First-principles data

As measured, Zr on Si has a Schottky barrier for electrons of 0.55 eV (n-type Si, contact is silicide formed by reaction of the metal) and a Schottky barrier for holes of 0.55 eV ((111) face, p-type, polycrystalline contact, photoresponse).
Q: What does r2SCAN with HSE06 band edges give for Zr on Si(110)?
A: The n-type barrier height is 0.451 eV and the p-type barrier height is 0.668 eV.

Task: estimate the r2SCAN+rVV10 result for KCl(100) [Fm-3m] with a PtGe₂(101) [Pnnm] overlayer (remark: this method failed a lab check: work of separation).
Answer: ideal work of separation 0.408 J m-2

Q: What does r2SCAN give for Ta2CoSi2 [C2/m]?
A: The D_calc is 11.37 g/cm³, the energy above the lowest-energy combination of other phases is 37 meV atom⁻¹, the cohesive energy is 6.59 eV atom⁻¹ and the density of states at the Fermi level is 0.28 per eV per atom.

Task: estimate the r2SCAN+rVV10 result for NiMnSb(111) [F-43m] with an Al(111) [Fm-3m] overlayer.
Answer: ideal work of separation 2.47 J m-2, shortest interatomic distance across the interface 2.49 Å and contact potential difference Φ(film) − Φ(substrate) 0.193 eV

Task: estimate the r2SCAN result for a film of NbTi on HfSiO₄ (remark: a learned potential made the glass).
Answer: Φm of the separated electrode 3.53 eV and work of separation W_sep without relaxation 3.17 J m-2

Q: What does r2SCAN give for a (112) slab of TiCuGeAs [#129]?
A: The WF is 4.6 eV.

Q: What does r2SCAN+rVV10 with HSE06 band edges give for the MoS₂(0001) [P6₃/mmc]/Sr₃P₂O₈(0001) [R-3m] heterojunction?
A: The VBO (film relative to the substrate) is 0.247 eV and the CBO (film relative to the substrate) is -5.84 eV.

In the lab, the interface of GaSb with AlSb shows a conduction band offset of 0.487 eV (AlSb's edge is the higher, 300 K) and a valence band offset of 0.4 eV (in size).
Q: What does HSE06 with spin–orbit coupling give for GaSb/AlSb on InAs(110)?
A: The CBO (second layer relative to the first layer) is 0.319 eV, the VBO (first layer relative to the second layer) is 0.424 eV, the computed band gap Eg of the first layer is 0.619 eV and the computed band gap Eg of the second layer is 1.36 eV.